With r2SCAN, we obtain for CrHf2CN2 (C2/m) a shear modulus of elasticity of 182 GPa and a Young's modulus E of 439 GPa.